Calculated properties

HfCuSiAs (space group No. 129)
functional: HSE06
D(E) averaged from about 0.2 eV below to about 0.2 eV above EF: 0.102 states/eV per atom

MnP-type NiSi, sheared by +1.8% between the [001] and [100] axes
functional: r²SCAN
D(E) averaged from about 0.2 eV below to about 0.2 eV above EF: 0.264 states/eV per atom
strain energy per atom: 1.770 meV per atom
σ_shear: 2.630 GPa

CoNiMn2 (space group No. 187)
functional: TM
D(E) averaged from about 0.2 eV below to about 0.2 eV above EF: 1.443 states/eV per atom

CoPtO3 (space group No. 65)
functional: PBEsol
D(E) averaged from about 0.2 eV below to about 0.2 eV above EF: 0.506 states/eV per atom
spin polarisation near the Fermi level: -71.28 %
maximum local spin moment: 2.388 μB

LaScRu2O6 (space group No. 146)
functional: MN15-L
D(E) averaged from about 0.2 eV below to about 0.2 eV above EF: 0.417 states/eV per atom
spin polarisation near the Fermi level: -99.96 %
maximum local spin moment: 0.874 μB

LuIrAl (space group No. 189)
functional: HSE12s+SOC
D(E) averaged from about 0.2 eV below to about 0.2 eV above EF: 0.524 states/eV per atom

TaTi2S4Se2 (space group P3m1)
functional: rev-vdW-DF2
D(E) averaged from about 0.2 eV below to about 0.2 eV above EF: 0.614 states/eV per atom

CsRbZn2Bi2 (space group No. 99)
functional: mBEEF
D(E) averaged from about 0.2 eV below to about 0.2 eV above EF: 0.125 states/eV per atom

LaCu2Ga (space group R-3m)
functional: HSE06
D(E) averaged from about 0.2 eV below to about 0.2 eV above EF: 0.531 states/eV per atom
mean magnitude of the group velocity on the Fermi surface: 5.395 10⁵ m/s

ZrRhPdPt (space group No. 47)
functional: HSE06
D(E) averaged from about 0.2 eV below to about 0.2 eV above EF: 0.491 states/eV per atom
mean magnitude of the group velocity on the Fermi surface: 5.430 10⁵ m/s

Sb2Te3 (space group No. 166), with the lattice vectors of Pt2Te3
functional: LDA
remark: doubtful
D(E) averaged from about 0.2 eV below to about 0.2 eV above EF: 0.384 states/eV per atom

Mg2Ni2Si3 (space group C2/m), -2% uniaxial strain along [100]
functional: r²SCAN
D(E) averaged from about 0.2 eV below to about 0.2 eV above EF: 0.274 states/eV per atom
strain energy per atom: 3.481 meV per atom
uniaxial stress (tension positive): -3.978 GPa

AuCuIn2O2Se2 (space group P-4m2)
functional: revTPSS
D(E) averaged from about 0.2 eV below to about 0.2 eV above EF: 0.240 states/eV per atom

Ti3Si4 (space group C2/m)
functional: r²SCAN
D(E) averaged from about 0.2 eV below to about 0.2 eV above EF: 0.559 states/eV per atom

Cd3SnTe4 (space group No. 221)
functional: r2SCAN-L
D(E) averaged from about 0.2 eV below to about 0.2 eV above EF: 0.185 states/eV per atom

LaCeMn2Al6 (space group No. 225)
functional: PBEsol
remark: doubtful
D(E) averaged from about 0.2 eV below to about 0.2 eV above EF: 1.353 states/eV per atom
maximum local spin moment: 0.643 μB

BaZrAs2 (space group P63/mmc), +1% biaxial strain in the (10-10) plane
functional: BLYP
D(E) averaged from about 0.2 eV below to about 0.2 eV above EF: 0.184 states/eV per atom

Ag2Cu3 (space group No. 166)
functional: HSE06
D(E) averaged from about 0.2 eV below to about 0.2 eV above EF: 0.235 states/eV per atom

NbO (space group Pm-3m)
functional: N12-SX
D(E) averaged from about 0.2 eV below to about 0.2 eV above EF: 0.225 states/eV per atom

Pd8Al (space group No. 139), 6 GPa
functional: r²SCAN
D(E) averaged from about 0.2 eV below to about 0.2 eV above EF: 0.998 states/eV per atom

Ba2AuAg3Pb4 (space group No. 115)
functional: revTPSS
D(E) averaged from about 0.2 eV below to about 0.2 eV above EF: 0.536 states/eV per atom

PtAuSb2 (space group No. 164), with the lattice vectors of PtAuBi2
functional: MS2
D(E) averaged from about 0.2 eV below to about 0.2 eV above EF: 0.477 states/eV per atom
mean magnitude of the group velocity on the Fermi surface: 6.197 10⁵ m/s

IrPt (space group No. 141)
functional: vdW-DF2
D(E) averaged from about 0.2 eV below to about 0.2 eV above EF: 1.511 states/eV per atom
mean magnitude of the group velocity on the Fermi surface: 3.604 10⁵ m/s
isotropic shear modulus μ (Hill approximation): 87.34 GPa
Hill Young's modulus EH: 230.5 GPa
c11: 300.3 GPa
c12: 172.3 GPa

Rh4Zn3Bi (space group I4/mmm)
functional: optB88-vdW
D(E) averaged from about 0.2 eV below to about 0.2 eV above EF: 0.260 states/eV per atom